Simulation summary

- Sr-Ag-In-Sn compound SrAgIn$_2$Sn [I4mm]: r2SCAN+SOC DOS near E$_F$ (about ±0.4 eV) 0.230 states/eV per atom